Computed values

EtNH2 adsorbed on bare Ir(111), coverage 0.98 per nm², intact | r2SCAN+rVV10 | shortest bond length between an N atom of the adsorbate and an Ir atom of the surface: 2.14 angstrom | largest Δr(C–N) upon adsorption: 0.018 angstrom